DFT results

potassium trifluorocobaltate(II) (P4/mmm, no. 123) by GGA-PBE => density 3.71 g/cm³, energy above competing phases 23 meV/atom, cohesive energy 4.05 eV/atom [expt.: KCoF3 (perovskite, Pm-3m): density = 3.82 g/cm³]
La3TiAs5 (P6_3/mcm, no. 193) by r²SCAN => density 6.62 g/cm³, energy above competing phases 23 meV/atom, cohesive energy 4.87 eV/atom, states at Fermi level 0.23 per eV per atom
NaMn2O3(OH) (P-1, no. 2) by r²SCAN+U+rVV10 => density 4.13 g/cm³, energy above competing phases 17 meV/atom
Cs4CuO4 (C2/m, no. 12) by GGA-PBE => density 4.74 g/cm³, energy above competing phases 63 meV/atom, cohesive energy 3.03 eV/atom
Sc2FeSi2 (P4/mbm, no. 127) by r²SCAN => density 4.08 g/cm³, energy above competing phases 76 meV/atom, cohesive energy 5.06 eV/atom, states at Fermi level 0.42 per eV per atom
Hf7Ti2N8Cl2 (P-3m1, no. 164), no spin by GGA-PBE => density 10.05 g/cm³, cohesive energy 6.94 eV/atom, states at Fermi level 0.37 per eV per atom
indium(III) molybdate (R3, no. 146) by r²SCAN => density 3.39 g/cm³, cohesive energy 5.27 eV/atom
PtGaI7 (P-1, no. 2) by r²SCAN+D4 => density 5.48 g/cm³